1. Pb2BiInS5 (space group Cmc21): DFT-PBEsol (remark: without LO-TO splitting) highest-frequency Γ mode without LO–TO splitting 343 1/cm